With r2SCAN+U, we obtain for KMn(HCO₂)₃ [C2/c, No. 15] a me* (DOS) of 13 mₑ, an effective density of states in the conduction band at 300 K of 1.2e+21 cm⁻³, a gap to the next-higher conduction band in the same spin channel of 0.01 eV, a hole effective mass of 27 mₑ, a m*_DOS,h of 15 mₑ and a NV (300 K) of 1.5e+21 cm⁻³.

With r²SCAN, we obtain for CaIn₂F₈ [C2/m, No. 12] a me* (DOS) of 0.60 mₑ, an effective density of states in the conduction band at 300 K of 1.2e+19 cm⁻³, an energy separation to the next conduction band of 2.65 eV, a hole effective mass of 4.7 mₑ, a m*_DOS,h of 5.2 mₑ and a NV (300 K) of 3e+20 cm⁻³.

Calculations on Eu₂BN₂Br [R-3m, No. 166] with r²SCAN yield a me* (DOS) of 0.34 mₑ, an effective density of states in the conduction band at 300 K of 5.1e+18 cm⁻³, a gap to the next-higher conduction band in the same spin channel of 1.59 eV, an absolute energy difference between the majority- and minority-spin conduction band edges of 0.17 eV, a hole effective mass of 19 mₑ and a m*_DOS,h of 21 mₑ.

With r2SCAN+rVV10, we obtain for chalcopyrite CuAlTe₂ a me* (DOS) of 1.3 mₑ, an effective density of states in the conduction band at 300 K of 3.9e+19 cm⁻³, an energy separation to the next conduction band of 0.00 eV, a hole effective mass of 0.56 mₑ, a m*_DOS,h of 0.75 mₑ and a NV (300 K) of 1.6e+19 cm⁻³.